First-principles data

Calculations on the (010) face of Co4Pt3Ni (space group Immm) (slab thickness = 7.5 Å) with HISS (remark: doubtful: the cells may be in different spin or electronic states, so their differences needn't come from the stated change) yield a net spin moment of 1.3 μB per atom.